First-principles data

Al$_3$CuO$_6$ in P2$_1$/c
functional: r²SCAN
volume per atom: 8.7 Å³ per atom

tetragonal WSi2 in I4/mmm, (110) surface
functional: r²SCAN
vacuum work function: 4.22 eV
observed: WSi2 (I4/mmm): work function 4.62 eV

AlScZnMgS$_5$ in P3m1
functional: optB86b-vdW
net spin moment: 0.00 μ_B/atom

GeV2O5 in C2/c
functional: r²SCAN
E$_{form}$: -2.32 eV/atom

NaK$_6$CsGe$_4$Si$_4$ in Pbca
functional: r²SCAN
E$_{form}$: -0.23 eV/atom

MgV4O5 in I4/m, double counting: following, kelvin: 600
functional: r²SCAN+DMFT at 600 K
smaller of the magnetic-ion shares of the valence and conduction band edge states in DMFT, taken as 0 when no gap exists or a wide band sets it: 92 %

AlMgBa$_2$N$_3$ in C2/c
functional: r²SCAN
volume per atom: 19.3 Å³ per atom

CuSi$_2$ in Fm$\bar{3}$m
functional: r²SCAN
density: 4.50 g/cm3
decomposition energy ΔE$_d$ (compound minus competing phases): 287 meV atom⁻¹
E$_{coh}$ per atom: 4.16 eV/atom
density of states at the Fermi level: 0.31 per eV per atom

ScBN$_2$ in I$\bar{4}$2d
functional: HSE
theoretical bandgap energy: 2.33 eV

AuBiCeCaO$_6$ in P2/m
functional: GGA-PBEsol
net spin moment: 0.00 μ_B/atom

TiFe$_2$Ni$_3$O$_8$ in P2
functional: r²SCAN+U
net spin moment: 0.00 μ_B/atom
observed: Ni1.5FeTi0.5O4 (alloy, spinel, Fd-3m): saturation moment per atom 0.207 μB (from measurements above 20 K)

Co3Ni3C in P-3m1
functional: GGA-PBEsol
E$_{form}$: 0.08 eV/atom

BeV$_4$C$_4$ in I4/m
functional: GGA-PBEsol
B$_0$: 227 GPa

La3Hf4N3 in P21/c
functional: r²SCAN
volume per atom: 19.4 Å³ per atom

ScZn$_2$LiS$_4$ in P3m1, (0001) facet
functional: r²SCAN+rVV10
remark: may be polar
specific surface energy: 1.41 J/m²

AlNiCo$_3$Si$_3$ in Pm
functional: r²SCAN
density: 6.12 g/cm3
decomposition energy ΔE$_d$ (compound minus competing phases): 151 meV atom⁻¹
E$_{coh}$ per atom: 4.93 eV/atom
density of states at the Fermi level: 0.20 per eV per atom